{"formula": "RbIO₃(11-20)/Bi₂S₃(100) stack", "xc": "r2SCAN+rVV10", "work of interfacial separation [J/m2]": 0.28, "d_min (film–substrate) [Å]": 2.55, "interface dipole Δ [eV]": -0.28}
{"formula": "Bi(0001) on top of WSi₂(110) (molybdenum disilicide type)", "xc": "r2SCAN+rVV10", "work of separation (WoS) [J/m2]": 1.12, "work of adhesion (capped at twice the metal surface energy) [J/m2]": 0.62, "wetting angle θ [degrees]": 0, "interface spacing [Å]": 2.47}